First-principles data

B diffusion along the (20-21)[1-210] symmetric tilt grain boundary in hcp Ru / DFT-r2SCAN (remark: this method missed its lab check) / ΔE for moving the solute from its most stable bulk Ru site to the segregation site (negative = downhill): -1.56 eV